At the WC level, CdMg2ZnSe4 (P-42m) (remark: doubtful: it includes the strain energy of another functional's geometry) shows an excess enthalpy over a mechanical mixture of P-43m CdZn3Se4 and P-43m CdMg3Se4 of 6.468 meV/atom.

At the WC level, cadmium magnesium zinc selenide (CdMgZn2Se4) (No. 111) (remark: doubtful: it includes the strain energy of another functional's geometry) shows an excess enthalpy over a mechanical mixture of P-43m CdZn3Se4 and P-43m CdMg3Se4 of 6.379 meV/atom.